With GGA-PBEsol, we obtain for trigonal Cd6SeTe5 in P3m1 an average volume per atom of 33 Å3/atom. Calculations on trigonal Fe3Co2Pd in P-3m1 with r²SCAN yield an average volume per atom of 12 Å3/atom. Calculations on trigonal InAl5As3P3 in P3m1 (at a pressure of 1.5 GPa) with r2SCAN50 yield an average volume per atom of 21 Å3/atom. With r²SCAN, we obtain for monoclinic Cr2W5 in C2/m ((010) plane strained biaxially by -1.2%) an average volume per atom of 15 Å3/atom.